DFT results

Ca2BiSbO6 in R3 was studied in HSE06, where its calculated largest gap near EF equals 3.635 eV and its calculated HOMO-LUMO gap equals 3.635 eV. YAgSe2(11-20) surface in P-3m1 (12.1 Å film) was studied in r2SCAN, where its surface formation energy equals 0.66 J m⁻². Within r2SCAN+rVV10, the (010) surface of Y2CrMnO6 in P21/c (8.5 Å film) (remark: not the ground state; doubtful: it includes the strain energy of another functional's geometry) is found to have a surface formation energy of 1.59 J m⁻². A two-dimensional crystal of Sn3Se2S4 was studied in TPSS, where its ionization potential equals 6.57 eV.